{"formula": "bare Cu(111) vs. a-HfO₂ (6.7 OH/nm²)", "case": "initial uptake of bis(cyclopentadienyl)dimethylhafnium with no inhibitor, P_prec = 10 Pa", "xc": "transition-state theory on rev-vdW-DF2//r2SCAN+rVV10 (no better than guessing on published processes)", "remark": "this method missed its lab check on sticking probabilities; first steps on ideal surfaces, not a film's selectivity; one patch of a glass that a learned potential made; the limits are for a further step that takes 1 s or no time; this approach missed its lab check on selectivity; uptake on Cu(111) may be too high", "lower limit of log10 of the uptake rate on Cu(111) over that on HfO2 (150 °C)": -9.2, "lower limit of log10 of the uptake rate on Cu(111) over that on HfO2 (250 °C)": -7.5, "lower limit of log10 of the uptake rate on Cu(111) over that on HfO2 (350 °C)": -6.2, "upper limit of log10 of the uptake rate on Cu(111) over that on HfO2 (150 °C)": -3.5, "upper limit of log10 of the uptake rate on Cu(111) over that on HfO2 (250 °C)": -2.7, "upper limit of log10 of the uptake rate on Cu(111) over that on HfO2 (350 °C)": -2.1}